Computed values

bare AlN(10-10) surface, Br atom (bonded to H, and to Al of the surface) of intact adsorbed HBr, surface coverage 1.08 nm⁻² | r²SCAN ΔSCF on r²SCAN+rVV10 geometries (remark: not checked against measurements; at best metastable, as a reacted form is lower) | ΔBE(Br 3d5/2) vs. Br bonded to H in HBr(g): -0.53 eV | initial-state contribution to the Br 3d5/2 core-level shift relative to Br bonded to H in gas-phase HBr: 1.55 eV | final-state component ΔE_final of the Br 3d5/2 shift from Br bonded to H in HBr gas: -2.08 eV
O-terminated TiN(111) (1 ML of O on the sites of the next N layer, with H on one third of the O atoms), Br atom (no bond to the surface; accepting 2 H bonds from O) of reacted HBr (split into Br (with no bond to the surface) and H (on O)), surface coverage 1.08 nm⁻² | PBEsol ΔSCF on r²SCAN+rVV10 geometries (remark: not checked against measurements; an idealized termination; other products may be lower) | Br 3d5/2 binding energy shift relative to Br bonded to H in gas-phase HBr (work function of the adsorbate-free surface added): -5.79 eV
bare GaN(10-10) surface, Br atom (bonded to Ga of the surface) of reacted HBr (split into Br (on Ga) and H (on N)), surface coverage 1.01 nm⁻² | r²SCAN ΔSCF on r²SCAN+rVV10 geometries (remark: not checked against measurements; other products may be lower) | ΔBE(Br 3d5/2) vs. Br bonded to H in HBr(g): -3.66 eV | initial-state contribution to the Br 3d5/2 core-level shift relative to Br bonded to H in gas-phase HBr: -1.23 eV | final-state component ΔE_final of the Br 3d5/2 shift from Br bonded to H in HBr gas: -2.43 eV
bare NiAl(110), Br atom (bonded to Al and 2 Ni of the surface; one of 2 alike) of reacted Br2 (split into 2 × Br (on Al and Ni)), coverage 1.08 per nm² | r²SCAN ΔSCF on r²SCAN+rVV10 geometries (remark: not checked against measurements; other products may be lower) | shift in the bromine 3d5/2 binding energy with respect to bromine bonded to bromine in gaseous Br2, once the adsorbate-free surface's work function is added: -3.38 eV | initial-state contribution to the Br 3d5/2 core-level shift relative to Br bonded to Br in gas-phase Br2 (work function of the adsorbate-free surface added): -0.05 eV | core-hole screening component of the Br 3d5/2 XPS shift relative to Br-bonded Br in gaseous Br2 after adding the work function of the surface without the adsorbate: -3.33 eV
Si(100)-(2×1), with one H on each dimer atom, Br atom (bonded to Si of the surface; one of 2 alike) of reacted Br2 (split into 2 × Br (on Si)), coverage 0.85 per nm² | r²SCAN ΔSCF on r²SCAN+rVV10 geometries (remark: not checked against measurements; other products may be lower) | chemical shift ΔE_b of the bromine 3d5/2 binding energy relative to bromine bonded to bromine in Br2 vapour: -3.40 eV | initial-state Br 3d5/2 CLS vs Br bonded to Br in Br2(g): -1.29 eV | final-state contribution to the Br 3d5/2 core-level shift relative to Br bonded to Br in gas-phase Br2: -2.11 eV
OH-terminated m-HfO2(-111) (terminal OH: 2.3 nm⁻², bridging OH: 2.3 nm⁻²), Br atom (bonded to Hf) of intact adsorbed HfBr4, surface coverage 0.76 nm⁻² | HSE06 ΔSCF on r²SCAN+rVV10 geometries (remark: not checked against measurements; at best metastable, as a reacted form is lower; a bond of the surface opens) | ΔBE(Br 3d5/2) vs. Br bonded to Hf in HfBr4(g): -2.63 eV
amorphous InGaZnO4 bearing 6.9 OH groups per square nanometer, Br atom (bonded to Ga of the surface; accepting an H bond from O) of reacted HBr (split into Br (on Ga) and H (on O)), surface coverage 0.86 nm⁻² | PBEsol ΔSCF on r²SCAN+rVV10 geometries (remark: not checked against measurements; one small patch, and a learned potential made the glass; the surface is metastable, as it has a lower form; other products may be lower) | ΔBE(Br 3d5/2) vs. Br bonded to H in HBr(g): -3.29 eV